Na5Co2S4Br (I4mm) by DFT-r2SCAN => field gradient Vzz (Co) -2.79 ×10²¹ V/m², field gradient's asymmetry (Co) 0.26, quadrupole coupling size (Co) 28.4 MHz, highest NQR line (Co) 6.04 MHz, field gradient Vzz (S) -3.19 ×10²¹ V/m², field gradient's asymmetry (S) 0.55